Calculated properties

## InGa2AlSb2As2 (space group Cm)
HSEsol results
remark: doubtful: it includes the strain energy of another functional's geometry
enthalpy of mixing ΔH_mix from the Cm end members InGa2AlSb4 and InGa2AlAs4: 22.72 meV atom⁻¹